Compound & Space group & Theory & Superconducting temperature by anisotropic Eliashberg theory in r2SCAN [K] & measured \\
\hline
N2 V3 & R$\bar{3}$c & anisotropic Eliashberg theory in r2SCAN & 10.2 & - \\
C3 Ga2 Hf5 & R$\bar{3}$m & anisotropic Eliashberg theory in r2SCAN & 0.2 & - \\
As5 Th1 Y4 & I4/m & anisotropic Eliashberg theory in r2SCAN & 0.0 & - \\
Rh4 Si2 Zn1 & C2/m & anisotropic Eliashberg theory in r2SCAN & 0.0 & - \\
Bi4 La2 Zn1 & P$\bar{4}$m2 & anisotropic Eliashberg theory in r2SCAN & 0.1 & - \\
D022 NbGa$_{3}$ & - & anisotropic Eliashberg theory in r2SCAN & 0.0 & - \\
In6 Mg2 Sn1 & P$\bar{1}$ & anisotropic Eliashberg theory in r2SCAN & 3.7 & - \\
Dy1 Pd1 Zn1 & P$\bar{6}$2m & anisotropic Eliashberg theory in r2SCAN & 2.5 & - \\
Dy2 Hg3 & I4/mmm & anisotropic Eliashberg theory in r2SCAN & 0.3 & - \\
Sm2TcAl3 & P63/mmc & anisotropic Eliashberg theory in r2SCAN & 0.0 & - \\
Ge2 Pt1 & Pnnm & anisotropic Eliashberg theory in r2SCAN & 0.6 & - \\
Au1 Pb3 & I$\bar{4}$2m & anisotropic Eliashberg theory in r2SCAN & 4.8 & superconducting temperature = 4.4 K (tetragonal) \\